Simulation summary

1. SrAu$_{2}$SnSe$_{4}$ (space group #23), (010) facet, 15.8 Å film: SOGGA ionization energy 5.33 eV
2. molybdenum(VI) tetrachloride oxide (space group #79), vanadium substituting for Mo, 1 in 4: r²SCAN+D3(BJ) net spin moment of the cell 1 μB, largest spin moment on one atom 0.425 μB
3. V$_{4}$InC$_{2}$As (space group #187), (11-20) facet, 6.0 Å film: HISS (remark: doubtful: it includes the strain energy of another functional's geometry) surface energy 2.36 J/m²
4. Al$_{5}$N$_{4}$As (space group #8), neutral vacant Al site (Va$_{\mathrm{Al}}$) (next to 4 N), 30-atom cell: DFT-HSE06 density of states within about 0.4 eV of the Fermi level 0.120 states/eV per atom
5. Pd$_{5}$SnP (space group #123), Ge substituting for Sn (Ge$_{\mathrm{Sn}}$), 1 in 4: MACE-MPA-0 (machine-learned potential) substitution energy 0.62 eV
6. InGa$_{4}$PAs$_{4}$ (space group #44), (010) facet, 6.0 Å film: PBEsol+D3 electron affinity 4.78 eV
7. Ag$_{5}$SnSe$_{6}$ (space group #12), neutral Se-on-Ag antisite (Se$_{\mathrm{Ag}}$) (site 3 of 3), 36-atom cell: TM density of states within about 0.4 eV of the Fermi level 0.403 states/eV per atom
8. CoCNO$_{2}$H$_{5}$Cl$_{2}$ (space group #15): DFT-HSE06 computed widest gap near the Fermi level 4.371 eV, computed gap between filled and empty levels 4.371 eV, largest spin moment on one atom 2.668 μB
9. Sr$_{5}$CaO$_{6}$ (space group #12), (010) facet, 5.4 Å film: DFT-r2SCAN surface energy 1.42 J/m²
10. Pd$_{3}$AuSn$_{2}$Sb$_{6}$ (space group #148), Ag substituting for Pd (Ag$_{\mathrm{Pd}}$), 1 in 6: r²SCAN+rVV10+SOC (remark: doubtful: it includes the strain energy of another functional's geometry) substitution energy 1.45 eV
11. Bi2O2Se (space group I4/mmm): DFT-PBEsol computed widest gap near the Fermi level 0.444 eV, computed gap between filled and empty levels 0.444 eV
12. Hf$_{2}$PtPdGe$_{2}$ (space group #8): PET-OMat-S (machine-learned potential) volume 19.5 Å³ per atom